Computed values

crystal & space group & case & functional & remark & result \\
\hline
SrNiOS & Pmmm & - & r2SCAN meta-GGA & - & N(E) within ~0.2 eV of EF 0.286 states/eV per atom; average Fermi velocity 4.229 10⁵ m/s \\
YP (yttrium phosphide) & Fm-3m, #225 & - & DFT (PBEsol) & - & N(E) within ~0.2 eV of EF 0.115 states/eV per atom; G_VRH 61.72 GPa; VRH Young's modulus 151.2 GPa; single-crystal elastic constant C11 220.6 GPa; single-crystal elastic constant C12 27.10 GPa; single-crystal elastic constant C44 45.32 GPa \\
TaNbCN & P4/mmm & +1.2% biaxial strain in the (100) plane & LAK & - & N(E) within ~0.2 eV of EF 0.382 states/eV per atom; average Fermi velocity 8.731 10⁵ m/s \\
RuNbLaKO6 & F-43m, #216 & - & r2SCAN meta-GGA & doubtful & N(E) within ~0.2 eV of EF 0.269 states/eV per atom; spin polarization P close to the Fermi level -99.49 %; maximum spin magnetic moment on a single atom 0.806 μB \\
Ni3CoGe2Si2 & Pm, #6 & in the PdNi3Ge2Si2 lattice & r2SCAN meta-GGA & - & N(E) within ~0.2 eV of EF 0.306 states/eV per atom \\
MoN (molybdenum mononitride) & P-6m2, #187 & in the TaN lattice & DFT (PBEsol) & - & N(E) within ~0.2 eV of EF 0.591 states/eV per atom; average Fermi velocity 5.832 10⁵ m/s \\
TiMoSi2 & R-3m, #166 & - & DFT (PBEsol) & - & N(E) within ~0.2 eV of EF 0.617 states/eV per atom; average Fermi velocity 3.427 10⁵ m/s \\
GeSiAs2Cl2 & Pmm2 & - & PBE+D3(BJ) & doubtful & N(E) within ~0.2 eV of EF 0.473 states/eV per atom \\
In2PSb & R3m & at 2 GPa & r2SCAN meta-GGA & doubtful & N(E) within ~0.2 eV of EF 0.018 states/eV per atom \\
Cu2CeGe2 & I4/mmm, #139 & - & r2SCAN meta-GGA & doubtful & N(E) within ~0.2 eV of EF 0.977 states/eV per atom; spin polarization P close to the Fermi level 74.30 % \\
CuNiFe2 & Cm, #8 & - & DFT (PBEsol) & - & N(E) within ~0.2 eV of EF 0.739 states/eV per atom; average Fermi velocity 3.324 10⁵ m/s; spin polarization P close to the Fermi level -52.13 %; maximum spin magnetic moment on a single atom 2.503 μB \\
Ag2Li & P-3m1, #164 & - & r2SCAN meta-GGA & - & N(E) within ~0.2 eV of EF 0.280 states/eV per atom; average Fermi velocity 11.62 10⁵ m/s \\